{"compound": "orthorhombic Nb2B3", "space_group": "No. 63", "system": "Ir in dilute solid solution", "method": "r2SCAN", "E_sol(Ir) [eV]": 0.53, "dissolution energy of iridium at saturation [eV]": 0.97, "change in supercell volume due to one Ir atom [Å3]": -2.4}
{"compound": "trigonal Ti9C2N4", "space_group": "No. 165", "system": "Ir in dilute solid solution", "method": "r2SCAN", "E_sol(Ir) [eV]": 1.16, "dissolution energy of iridium at saturation [eV]": 2.97, "change in supercell volume due to one Ir atom [Å3]": 15.5}
{"compound": "trigonal Hf6N", "space_group": "No. 162", "system": "Ir in dilute solid solution", "method": "r2SCAN", "E_sol(Ir) [eV]": 0.12, "dissolution energy of iridium at saturation [eV]": 2.56, "change in supercell volume due to one Ir atom [Å3]": -5.9}
{"compound": "Ta3B2", "space_group": "P4/mbm", "system": "dilute Ir solute", "method": "r2SCAN", "E_sol(Ir) [eV]": -0.19, "dissolution energy of iridium at saturation [eV]": 1.46, "change in supercell volume due to one Ir atom [Å3]": -4.1}